Computed values

formula & space group & case & theory & remark & result \\
\hline
InGaTe2 & R3m & - & r2SCAN+rVV10 & - & D$_{calc}$ 5.53 g/cm³; E$_{compound}$ − E$_{competing}$ phases 24 meV per atom; cohesive energy (E$_{coh}$) 3.07 eV atom⁻¹ \\
LiO$_{6}$Pr$_{2}$Sb & P2$_{1}$/c & (11$\bar{2}$)-oriented surface & r2SCAN meta-GGA & - & E$_{surf}$ 1.22 J/m² \\
AlBa$_{3}$FHNO$_{3}$ & Pnma & - & HSE06 hybrid DFT & - & calculated electronic band gap 4.78 eV \\
TiNbGaGe3 & C2 & (130) surface, slab: large & the study of adsorption in BEEF-vdW (on RPBE's structures) & - & standard deviation of the hydrogen adsorption energy over the BEEF-vdW ensemble 0.06 eV; standard deviation of the nitrogen adsorption energy over the BEEF-vdW ensemble 0.19 eV; BEEF-vdW ensemble standard deviation of E$_{ads}$(H) − E$_{ads}$(N) 0.19 eV \\
C$_{3}$MoReRh$_{2}$Ti$_{2}$ & R3m & - & r2SCAN meta-GGA & - & V/N 11.6 Å^3/atom \\
Ca$_{4}$MgSe$_{2}$Te$_{3}$ & Immm & - & r2SCAN meta-GGA & - & net spin moment 0.00 Bohr magnetons per atom \\
Ir$_{2}$SbSn & Pmmn & - & r2SCAN meta-GGA & - & bulk modulus K 169 GPa \\
cubic AlPt$_{3}$ & - & - & r2SCAN meta-GGA & - & net spin moment 0.00 Bohr magnetons per atom \\
HNi$_{4}$Si$_{2}$Zn$_{6}$ & Fd$\bar{3}$m & - & r2SCAN meta-GGA & - & D$_{calc}$ 7.43 g/cm³; cohesive energy (E$_{coh}$) 3.23 eV atom⁻¹; DOS at E$_{F}$ 0.251 per eV per atom \\
MgNb$_7$V$_7$AsO$_{32}$ & P1 & - & r2SCAN+U & - & D$_{calc}$ 5.28 g/cm³; E$_{compound}$ − E$_{competing}$ phases 50 meV per atom \\
Mo$_{2}$O$_{4}$Zn & Fd$\bar{3}$m & - & r2SCAN+U & - & D$_{calc}$ 6.34 g/cm³; E$_{compound}$ − E$_{competing}$ phases -16 meV per atom \\
InTaO4 & P4/m & - & r2SCAN meta-GGA & - & D$_{calc}$ 6.27 g/cm³; E$_{compound}$ − E$_{competing}$ phases 157 meV per atom; cohesive energy (E$_{coh}$) 6.06 eV atom⁻¹ \\
Mg2HfTiN4 & Cm & - & r2SCAN meta-GGA & - & D$_{calc}$ 6.52 g/cm³; cohesive energy (E$_{coh}$) 5.79 eV atom⁻¹ \\
Lu5Sc2NbSn16 & P-1 & - & r2SCAN meta-GGA & - & V/N 24.1 Å^3/atom \\
N$_{4}$Si$_{2}$Ti & P$\bar{3}$m1 & - & r2SCAN meta-GGA & - & bulk modulus K 103 GPa \\
Ca$_{3}$GdLiO$_{16}$Pd$_{11}$ & Cm & - & r2SCANh & the magnetic order is undecided & net spin moment 0.22 Bohr magnetons per atom \\